a learned potential gives Se0.62As0.18Ge0.14Sb0.06 glass a density of 4.258 g/cm³, a number density of 32.08 atoms/nm³ and a mean coordination of 2.545.

r2SCAN+rVV10 predicts that In0.8W0.13Sn0.07Ox glass (remark: a learned potential made the glass) has a density of 6.878 g/cm³, a Young's modulus of 93.8 GPa, a mean coordination of the cations of 5.66, a mean bond length of 2.113 Å and a formation energy of -1.87 eV/atom.

r2SCAN+rVV10 predicts that amorphous Ta52Si27Al11Zr10 oxide (remark: a learned potential made the glass) has a density of 5.461 g/cm³, a Young's modulus of 82.0 GPa, a mean coordination of the cations of 4.99, a mean bond length of 1.883 Å and a formation energy of -3.07 eV/atom.

r2SCAN+rVV10 predicts that Se0.49S0.32Ge0.19 glass (remark: a learned potential made the glass) has a density of 3.523 g/cm³, a Young's modulus of 11.9 GPa, a mean coordination of 2.38, a mean bond length of 2.296 Å and a formation energy of -0.0996 eV/atom.

r2SCAN+rVV10 gives amorphous In38Sn34W18Si10 oxide (remark: a learned potential made the glass) a density of 6.338 g/cm³, a Young's modulus of 93.8 GPa, a mean coordination of the cations of 5.48, a mean bond length of 2.031 Å and a formation energy of -1.99 eV/atom.

r2SCAN+rVV10 predicts that amorphous Hf93Ta7 oxide (remark: a learned potential made the glass) has a density of 9.342 g/cm³, a Young's modulus of 137 GPa, a mean coordination of the cations of 6.35, a mean bond length of 2.094 Å and a formation energy of -3.67 eV/atom.

r2SCAN+rVV10 predicts that Ge0.33Te0.31As0.3Sb0.06 glass (remark: a learned potential made the glass) has a density of 5.421 g/cm³, a Young's modulus of 34.2 GPa, a mean coordination of 3.05, a mean bond length of 2.609 Å and a formation energy of 0.0876 eV/atom.

r2SCAN+rVV10 predicts that glassy Al2O3-SiO2-Lu2O3 (molar ratio 56.7:33.3:10) (remark: a learned potential made the glass) has a density of 3.783 g/cm³, a Young's modulus of 128 GPa, a mean coordination of the cations of 4.64, a mean bond length of 1.848 Å and a formation energy of -3.23 eV/atom.

r2SCAN predicts that Fe0.73Si0.17B0.1 glass (remark: a learned potential made the glass) has a density of 6.892 g/cm³, a mean coordination of 12.1, a mean bond length of 2.514 Å and a formation energy of -0.0388 eV/atom.

r2SCAN+rVV10 predicts that amorphous Ga16Si16Te68 oxide (remark: a learned potential made the glass) has a density of 5.043 g/cm³, a Young's modulus of 50.9 GPa, a mean coordination of the cations of 4.12, a mean bond length of 1.895 Å and a formation energy of -1.51 eV/atom.

r2SCAN+rVV10 gives Si0.56Mg0.38Al0.06O1.59 glass (remark: a learned potential made the glass) a density of 2.734 g/cm³, a Young's modulus of 92.5 GPa, a mean coordination of the cations of 4.40, a mean bond length of 1.817 Å and a formation energy of -2.99 eV/atom.

r2SCAN+rVV10 gives Hf0.47Ti0.29Lu0.24O1.88 glass (remark: a learned potential made the glass) a density of 7.994 g/cm³, a Young's modulus of 133 GPa, a mean coordination of the cations of 6.22, a mean bond length of 2.099 Å and a formation energy of -3.63 eV/atom.

r2SCAN+rVV10 predicts that silicon boron oxynitride glass (Si0.95B0.05O0.573N0.935) (remark: a learned potential made the glass) has a density of 2.781 g/cm³, a Young's modulus of 181 GPa, a mean coordination of the cations of 3.95, a mean bond length of 1.695 Å and a formation energy of -1.68 eV/atom.

r2SCAN+rVV10 gives In0.7Ge0.3O1.65 glass (remark: a learned potential made the glass) a density of 6.250 g/cm³, a Young's modulus of 106 GPa, a mean coordination of the cations of 5.44, a mean bond length of 2.075 Å and a formation energy of -1.78 eV/atom.

r2SCAN predicts that amorphous Co74Ge13Sc13 (remark: a learned potential made the glass) has a density of 7.673 g/cm³, a mean coordination of 12.4, a mean bond length of 2.619 Å and a formation energy of -0.0626 eV/atom.

r2SCAN+rVV10 predicts that amorphous Zr93Si7 oxide (remark: a learned potential made the glass) has a density of 5.318 g/cm³, a Young's modulus of 137 GPa, a mean coordination of the cations of 6.36, a mean bond length of 2.107 Å and a formation energy of -3.61 eV/atom.

r2SCAN+rVV10 predicts that tin gallium indium oxide glass (Ga/(Sn+Ga+In) = 0.33, In/(Sn+Ga+In) = 0.33) (remark: a learned potential made the glass) has a density of 6.331 g/cm³, a Young's modulus of 121 GPa, a mean coordination of the cations of 5.36, a mean bond length of 2.050 Å and a formation energy of -1.84 eV/atom.

r2SCAN+rVV10 predicts that La0.74Al0.2Zr0.06O1.53 glass (remark: a learned potential made the glass) has a density of 5.825 g/cm³, a Young's modulus of 84.7 GPa, a mean coordination of the cations of 6.18, a mean bond length of 2.368 Å and a formation energy of -3.62 eV/atom.

r2SCAN+rVV10 predicts that Al0.55Si0.26P0.19O1.82 glass (remark: a learned potential made the glass) has a density of 2.688 g/cm³, a Young's modulus of 94.9 GPa, a mean coordination of the cations of 4.25, a mean bond length of 1.702 Å and a formation energy of -2.96 eV/atom.

r2SCAN+rVV10 gives Te0.41Ge0.27Se0.22Sb0.1 glass (remark: a learned potential made the glass) a density of 5.215 g/cm³, a Young's modulus of 20.0 GPa, a mean coordination of 2.69, a mean bond length of 2.634 Å and a formation energy of -0.0335 eV/atom.

r2SCAN+rVV10 gives amorphous Ta56Al30Si14 oxide (remark: a learned potential made the glass) a density of 5.870 g/cm³, a Young's modulus of 86.7 GPa, a mean coordination of the cations of 4.99, a mean bond length of 1.869 Å and a formation energy of -3.05 eV/atom.

r2SCAN+rVV10 predicts that glassy HfO2-TiO2-Al2O3-La2O3 (molar ratio 58.1:30.2:6.1:5.6) (remark: a learned potential made the glass) has a density of 7.019 g/cm³, a Young's modulus of 121 GPa, a mean coordination of the cations of 5.98, a mean bond length of 2.086 Å and a formation energy of -3.58 eV/atom.

r2SCAN+rVV10 gives zirconium silicon oxynitride glass (Zr0.8Si0.2O1.634N0.244) (remark: a learned potential made the glass) a density of 4.960 g/cm³, a Young's modulus of 124 GPa, a mean coordination of the cations of 5.82, a mean bond length of 2.075 Å and a formation energy of -3.21 eV/atom.

r2SCAN+rVV10 gives Hf0.64Ta0.26Zr0.1O2.13 glass (remark: a learned potential made the glass) a density of 8.657 g/cm³, a Young's modulus of 131 GPa, a mean coordination of the cations of 6.31, a mean bond length of 2.080 Å and a formation energy of -3.51 eV/atom.

r2SCAN+rVV10 gives Zn0.39In0.31Zr0.3O1.45 glass (remark: a learned potential made the glass) a density of 5.908 g/cm³, a Young's modulus of 106 GPa, a mean coordination of the cations of 5.26, a mean bond length of 2.092 Å and a formation energy of -2.36 eV/atom.

r2SCAN gives iron-boron glass (70 at.% Fe and 30 at.% B) (remark: a learned potential made the glass) a density of 7.148 g/cm³, a mean coordination of 12.0, a mean bond length of 2.410 Å and a formation energy of -0.0215 eV/atom.

r2SCAN+rVV10 predicts that Al0.62Hf0.26Ti0.12O1.69 glass (remark: a learned potential made the glass) has a density of 5.369 g/cm³, a Young's modulus of 157 GPa, a mean coordination of the cations of 5.26, a mean bond length of 1.924 Å and a formation energy of -3.38 eV/atom.

r2SCAN+rVV10 gives amorphous In56Sn24Zn12Al8 oxide (remark: a learned potential made the glass) a density of 6.454 g/cm³, a Young's modulus of 113 GPa, a mean coordination of the cations of 5.43, a mean bond length of 2.097 Å and a formation energy of -1.87 eV/atom.

r2SCAN+rVV10 predicts that Si0.43Al0.39Sr0.18O1.63 glass (remark: a learned potential made the glass) has a density of 2.944 g/cm³, a Young's modulus of 75.7 GPa, a mean coordination of the cations of 4.59, a mean bond length of 1.943 Å and a formation energy of -3.15 eV/atom.

r2SCAN+rVV10 gives Hf0.43Al0.33Ti0.24O1.84 glass (remark: a learned potential made the glass) a density of 6.344 g/cm³, a Young's modulus of 144 GPa, a mean coordination of the cations of 5.62, a mean bond length of 1.980 Å and a formation energy of -3.45 eV/atom.

r2SCAN+rVV10 gives Se0.91Ga0.09 glass (remark: a learned potential made the glass) a density of 4.295 g/cm³, a Young's modulus of 13.5 GPa, a mean bond length of 2.375 Å and a formation energy of -0.0544 eV/atom.

r2SCAN+rVV10 predicts that amorphous Hf53Si40Zr7 oxynitride with 34% N (remark: a learned potential made the glass) has a density of 6.850 g/cm³, a Young's modulus of 150 GPa, a mean coordination of the cations of 5.26, a mean bond length of 1.994 Å and a formation energy of -2.69 eV/atom.